DFT results

Calculations on the (110) Bi2CrTi4 surface (I4/mcm, #140) with r2SCAN meta-GGA yield a surface energy of 0.94 J/m².
With r2SCAN meta-GGA, we obtain for the (110) surface of Ta3Sn (Pm-3n) a surface energy of 2.22 J/m².
Calculations on the (114) Mg3PbTe16Zn12 surface (I-4m2, #119) with r2SCAN meta-GGA yield a surface energy of 0.27 J/m².
Calculations on the (102) Cu3Ga surface (Pmmn, #59) with r2SCAN meta-GGA yield a surface energy of 1.42 J/m².
With r²SCAN+rVV10, we obtain for the (101) Bi2In4S9 surface (P21/m, #11) a surface energy of 0.40 J/m².
With vdW-DF-cx, we obtain for the (010) lanthanum tritelluride surface (Cmcm, #63) a surface energy of 0.20 J/m².
Calculations on the (110) BaNaO3Tl surface (C2/c, #15) with r2SCAN meta-GGA yield a surface energy of 0.60 J/m².
With DFT (PBEsol), we obtain for the (105) GeLaPt surface (I41md, #109) a surface energy of 1.23 J/m².
Calculations on the (331) surface of ThB12 (Fm-3m) with r2SCAN meta-GGA yield a surface energy of 2.80 J/m².
With r2SCAN meta-GGA, we obtain for the (112) Al4Ru surface (P-421c, #114) a surface energy of 1.43 J/m².
Calculations on the (310) surface of Zn16PbSi16Sb31 (C2) with r2SCAN meta-GGA yield a surface energy of 0.68 J/m².
Calculations on the (312) surface of Zr4NiZn (I422) (no spin) with r2SCAN meta-GGA yield a surface energy of 1.75 J/m².
With r2SCAN meta-GGA, we obtain for the (02-21) surface of CoNiAs2 (P-3m1) a surface energy of 1.01 J/m².
With r²SCAN+rVV10, we obtain for the (110) Ag2AlGaTe4 surface (I-4, #82) (remark: perhaps lowered by a distortion) a surface energy of 0.59 J/m².
Calculations on the (02-1) O24RhSr8Zr7 surface (P-1, #2) with r2SCAN meta-GGA yield a surface energy of 1.25 J/m².
With r²SCAN+rVV10, we obtain for the (010) S2SeTl surface (P1, #1) a surface energy of 0.17 J/m².
With r²SCAN+rVV10, we obtain for the (02-21) tetraphosphorus nonaoxide surface (R-3c, #167) a surface energy of 0.26 J/m².
With r2SCAN meta-GGA, we obtain for the (20-21) surface of Ta3AlC2 (P63/mmc) a surface energy of 2.47 J/m².
With r2SCAN meta-GGA, we obtain for the (10-1) AsGeMo surface (C2/m, #12) a surface energy of 1.25 J/m².
Calculations on the (100) Ni4ZnZr surface (F-43m, #216) (NM calculation) with RPBE yield a surface energy of 1.77 J/m².
With r2SCAN meta-GGA, we obtain for the (111) Fe2SiTi surface (Fm-3m, #225) (NM calculation) (remark: may be polar) a surface energy of 3.51 J/m².
With r2SCAN meta-GGA, we obtain for the (112) Cu2Hf2In surface (P42/mnm, #136) a surface energy of 1.92 J/m².
With r2SCAN meta-GGA, we obtain for the (100) C3Hf3NSc surface (I4mm, #107) a surface energy of 1.71 J/m².
Calculations on a (11-26)-oriented surface of NZP (NZP) with r2SCAN meta-GGA (remark: perhaps lowered by a distortion) yield a surface energy of 1.05 J/m².
With r²SCAN+rVV10, we obtain for the (011) C14I3InO14Re4 surface (P-1, #2) (remark: perhaps lowered by a distortion) a surface energy of 0.07 J/m².
Calculations on the (11-20) WC-type tantalum mononitride surface with r2SCAN meta-GGA yield a surface energy of 3.48 J/m².
With RPBE, we obtain for the (100) Au4DyPd7 surface (P-1, #2) a surface energy of 0.87 J/m².
Calculations on the (015) HfMoNb2 surface (Immm, #71) with r2SCAN meta-GGA yield a surface energy of 2.40 J/m².
Calculations on the (100) strontium dialuminate surface (C2/c, #15) with r²SCAN+rVV10 (remark: perhaps lowered by a distortion) yield a surface energy of 1.36 J/m².
With r2SCAN meta-GGA, we obtain for the (321) Au6Ba12Pt surface (Im-3, #204) (remark: perhaps lowered by a distortion) a surface energy of 0.31 J/m².
Calculations on the (111) surface of Zr6Pd7Ga16 (Fm-3m) with r2SCAN meta-GGA yield a surface energy of 1.32 J/m².
Calculations on the (010) LiNaO12W4 surface (Amm2, #38) with r2SCAN meta-GGA yield a surface energy of 1.24 J/m².